Computed values

PET-MAD-S 1.6+D3(BJ) (machine-learned potential) gives a two-dimensional crystal of MoSSe [Pm, no. 6] (2L) a cleavage energy of 0.46 J/m2. PBE0@PBE gives a sheet of Sn2PtS2Se4 [Cm] (2 layers) a calculated band gap of 2.02 eV. In experiments on Nb2O5 (phase not stated), the ionisation energy is 7.79 eV. PBEsol gives the (010) surface of Nb2O5 [Pmmn] (12.8 Å film) an ionization energy of 5.74 eV. r²SCAN gives Mg2K2SbAs [Imma, no. 74] (remark: doubtful) a hole mass (harmonic mean over directions) of 0.625 m_e. PBE gives NbTi2HfO8 [C222, no. 21] (remark: doubtful) a density of states within about 0.4 eV of the Fermi level of 0.350 states/eV per atom and a spin polarisation near the Fermi level of 46.38 %. PET-OMat-S (machine-learned potential) gives TiHfSi4 [F222, no. 22] a bulk modulus of 134 GPa. LDA gives a neutral Sn vacancy (site 7 of 9) in Sn9Si [Cm] (30-atom cell) a density of states within about 0.4 eV of the Fermi level of 0.305 states/eV per atom. PBE+D3(BJ) predicts that As substituting for Se (site 4 of 4) in TiPt2S2Se4 [P3m1] (25% As) has a density of states within about 0.4 eV of the Fermi level of 0.446 states/eV per atom. PBEsol predicts that the (11-20) surface plane of Al3NP2 [P3m1, no. 156] (slab thickness = 7.2 Å) has a mean distance to the nearest neighbour of 2.090 Å, a distance between the film's outermost nuclei of 6.295 Å and a shortest distance between two atoms of 1.814 Å. PBE+D3 predicts that a neutral As-on-N antisite (AsN) in Al3N2As [Imm2, no. 44] (cell size N_atoms = 30) has a density of states within about 0.4 eV of the Fermi level of 0.132 states/eV per atom. PBE gives a neutral F monovacancy (VF) in rutile magnesium fluoride (cell size N_atoms = 24) a net spin moment of the cell of 1 μB and a largest spin moment on one atom of 0.038 μB. PBE gives elemental mercury (Hg) [P6/mmm, no. 191] a density of states within about 0.2 eV of the Fermi level of 0.142 states/eV per atom and a mean Fermi velocity of 9.343 10⁵ m/s. PBE gives PtCoSi2 [P2_1, no. 4] (remark: doubtful: it includes the strain energy of another functional's geometry) a formation energy of -0.40 eV/atom. r²SCAN predicts that the (101) surface of Zr2Al [I4/mcm] (12.7 Å film) has a surface energy of 1.77 J/m2. PBEsol gives a (110) film of BeSnP2 (about 10 Å thick (on the ordered crystal's own axes), with Sb for the outermost P) a mean distance to the nearest neighbour of 2.278 Å, a height between the outermost atoms of 9.060 Å and a distance from a replaced site to the nearest atom of the rest of the film of 2.376 Å. As measured, ZnS (phase not stated) has an electron affinity of 3.9 eV (300 K). PBEsol gives the (11-20) surface plane of 9R-zinc sulphide (slab thickness = 7.6 Å) an electron affinity of 3.50 eV. PBEsol gives a slab model of the (100) surface of NbTa (~10 Å slab cut parallel to {100} of the cubic parent structure, with Hf occupying the outermost Nb sites) a work function of 3.69 eV. PBEsol predicts that a La substitutional on Ba (LaBa) in barium calcium tungstate (Ba2CaWO6) [I4/m, no. 87] (1 in every 6 substituted) has a substitution energy of 0.04 eV. PET-OMat-S (machine-learned potential) gives the (11-20) surface plane of In3AgNi [P3m1, no. 156] (slab thickness = 9.3 Å) a surface energy of 0.57 J/m2. LDA gives HfTa2C3 [P-3m1] a density of states within about 0.4 eV of the Fermi level of 0.290 states/eV per atom. PBE gives an O substitutional on N (ON) (site 2 of 4) in Ge3Si3N8 [C2, no. 5] (1 in every 16 substituted) (remark: doubtful: it includes the strain energy of another functional's geometry) a substitution energy of -0.74 eV. MS2 gives the (110) surface plane of Sn4Cu [Ccce, no. 68] (slab thickness = 5.5 Å) (remark: doubtful: it includes the strain energy of another functional's geometry) a surface energy of 0.52 J/m2. r2SCAN+D3(BJ) predicts that BiSb3STe2Se3 [Cm, no. 8] (remark: doubtful: it includes the strain energy of another functional's geometry) has a formation energy of -0.20 eV/atom. PBE+D3(BJ) predicts that the (100) surface plane of ZnCa2N2 [I4/mmm, no. 139] (slab thickness = 8.9 Å) has a work function of 3.08 eV. PBEsol predicts that HgCdSTe [R3m, no. 160] has a volume of 29.5 Å³/atom. LDA gives a sheet of Ti2Sn2MoSe10 [C2] (1 layer) a work function of 5.61 eV. r²SCAN predicts that Zr2Ti2CN3 [R-3m] has a lattice constant a of 3.148 Å and a lattice constant c of 30.77 Å. HSE06 predicts that the (100) surface plane of Al2BaTe4 [I422, no. 97] (slab thickness = 16.9 Å) has an ionization energy of 5.86 eV. PBE gives Bi substituting for Ti in TiHfCN [P4/mmm] (1 in 8) a lattice constant a of 3.177 Å, a lattice constant c of 4.551 Å, a mean distance from the doped site to its 6 nearest neighbours of 2.396 Å and a change in volume per atom of 3.853 %. As measured, PbGeO3 (phase not stated) has a refractive index of 2.042 (mean index). PBEsol gives lead metagermanate (PbGeO3) [C2/m, no. 12] a lowest optical phonon at the zone centre (negative if imaginary) of 49.76 cm⁻¹, a mean electronic relative permittivity of 6.415 and a long-wavelength refractive index (mean over directions) of 2.533. SevenNet-0 (machine-learned potential) gives a Cr substitutional on vanadium (Cr_V) in VWS3Se [P3m1, no. 156] (1 in every 4 substituted) (remark: doubtful: it includes the strain energy of another functional's geometry) a substitution energy of 0.75 eV. PBE predicts that the (11-20) surface plane of Al2NbTi3C2 [P3m1, no. 156] (slab thickness = 7.7 Å) has a density of states within about 0.2 eV of the Fermi level of 0.709 states/eV per atom.